Crystal; Space group; Theory; Atomic volume [Å³ per atom]
Y2CuAgC; P4/mmm; hybrid DFT (HSE06); 19